With optB88-vdW//rev-vdW-DF2, we obtain for CHCHCH* → C2H2* + CH* on the Si/Ti-terminated C54-TiSi2(131) surface, indexed with a < b < c (remark: the same calculation in rev-vdW-DF2 missed its lab check; a much lower path may exist) an activation barrier from the adsorbed reactant of 1.28 eV.
Calculations on HI* dissociation to H* + I* on I-precovered (6.5 nm⁻²) Si-terminated TaSi2(10-12) (cell cross-section 1.53 nm^2) with RPBE//rev-vdW-DF2 (remark: the surface itself rearranges; an adsorbed state may be short-lived; the barrier may be too high, as the path starts above the reactants' lowest state; the layer rearranges into a higher form than its reference, and a lower one may exist; the search may have missed a lower arrangement of the layer) yield an activation barrier from the adsorbed reactant of 1.56 eV.
Calculations on the reaction Co(acac)2* → Co(CH3C(O)CHC(CH2)O)(acac)* + H* on Co/Si-terminated CoSi(100) precovered with 3.8 I per nm² (1.56 nm² cell, acac: acetylacetonate) with r2SCAN+rVV10//rev-vdW-DF2 (remark: the same calculation in rev-vdW-DF2 missed its lab check on clean surfaces' barriers; the energy of spin polarization is rev-vdW-DF2's; a pose with a barely broken bond is lower; an adsorbed state may be short-lived; the barrier may be too high, as the path starts above the reactants' lowest state; the search may have missed a lower arrangement of the layer; the slab's lower magnetic state isn't used; may be bound too weakly, as this method favours another spin) yield an activation barrier from the adsorbed reactant of 1.19 eV.
With optB88-vdW//rev-vdW-DF2, we obtain for the reaction Rh(EtCp)(cod)* → Rh(cod)* + (EtCp)* on Rh(111) precovered with 5.7 NH per nm² (1.57 nm² cell, cod: 1,5-cyclooctadiene) (remark: the same calculation in rev-vdW-DF2 missed its lab check on clean surfaces' barriers; the saddle is mainly another motion than the bond's breaking) an activation barrier from the adsorbed reactant of 1.32 eV.
With rev-vdW-DF2, we obtain for the reaction Si(CH3)2(OCH(CH2N(CH3)2)(CH3))* → dmap* + Si(CH3)2* on Ni(111) (dmap: 1-dimethylamino-2-propoxide) (remark: this method missed its lab check) an activation barrier from the adsorbed reactant of 0.78 eV.
With rev-vdW-DF2, we obtain for the reaction HCN* → CH* + N* on Ir(111) precovered with 3.9 N per nm² (1.03 nm² cell) (remark: this method missed its lab check on clean surfaces' barriers; the barrier may be too high, as the path starts above the reactants' lowest state; the layer rearranges into a higher form than its reference, and a lower one may exist) an activation barrier from the adsorbed reactant of 1.31 eV, a reverse activation barrier from the separately adsorbed products of 1.60 eV and an energy of the transition state less that on the clean surface, both relative to the gas of 0.81 eV.
Calculations on the dissociation of adsorbed (CH3)3CNH2 into adsorbed (CH3)3CNH and H on NH-precovered Mo(110) (10.7 NH per nm²) (cell cross-section 1.12 nm^2) with r2SCAN+rVV10//rev-vdW-DF2 (remark: the same calculation in rev-vdW-DF2 missed its lab check on clean surfaces' barriers) yield an activation barrier from the adsorbed reactant of 1.22 eV, an energy of the transition state relative to the gas-phase reactant of 0.46 eV and an energy of the transition state less that on the clean surface, both relative to the gas of 1.26 eV.
With optB88-vdW//rev-vdW-DF2, we obtain for *Al(CH3)2F → *Al(CH3)2 + *F on Ni2Al3(10-11) (Al-terminated) (remark: the same calculation in rev-vdW-DF2 missed its lab check) an activation barrier from the adsorbed reactant of 0.56 eV and an energy of the transition state relative to the gas-phase reactant of -1.26 eV.
With r2SCAN+rVV10//rev-vdW-DF2, we obtain for the dissociation step Al(N(CH3)2)Cl2_ads → Al(N(CH3)2)Cl_ads + Cl_ads at the Al-terminated (100) facet of NiAl (remark: the same calculation in rev-vdW-DF2 missed its lab check) an activation barrier from the adsorbed reactant of 0.31 eV and an energy of the transition state relative to the gas-phase reactant of -2.97 eV.
Calculations on the reaction AlClI* → AlCl* + I* on Al/Cu-terminated θ-CuAl2(101) with RPBE//rev-vdW-DF2 yield an activation barrier from the adsorbed reactant of 0.32 eV.
Calculations on the reaction Al(CH3)2Cl* → Al(CH3)2* + Cl* on Al/Sc-terminated Al3Sc(111) precovered with 7.7 Br per nm² (1.16 nm² cell) with RPBE//rev-vdW-DF2 (remark: the saddle has no imaginary mode on a rigid slab; the saddle is mainly another motion than the bond's breaking; the reactant is unbound in this method, so this means little) yield an activation barrier from the adsorbed reactant of 1.64 eV.
Calculations on the reaction Al(C2H5)2(dmap)* → Al(C2H5)(dmap)* + C2H5* on Al/Cu-terminated η2-CuAl(001) (axes b < c < a) (dmap: 1-dimethylamino-2-propoxide) with r2SCAN+rVV10//rev-vdW-DF2 (remark: the same calculation in rev-vdW-DF2 missed its lab check; the barrier may be too low, as DFT didn't follow the whole path; the barrier may be far too high, as the path may not begin at the reactant's lowest pose) yield an activation barrier from the adsorbed reactant of 0.62 eV and an energy of the transition state relative to the gas-phase reactant of -1.75 eV.